formula, space group, case, theory, remark, result
NaCl-type zirconium monoboride, #225, lattice parameters set to ZrC values, DFT-LDA, -, density of states within about 0.2 eV of the Fermi energy 0.507 states/eV per atom; average electron speed at the Fermi level 6.998 10⁵ m/s
BaSrHf2O6, P4/mmm, on the lattice of BaSrTi2O6, rSCAN, doubtful, direction-averaged hole mass m_h (harmonic mean) 1.141 m0